{"compound": "CaPbGeO4", "space_group": "Pnma, orthorhombic", "method": "DFT-PBEsol", "bulk modulus [GPa]": 76}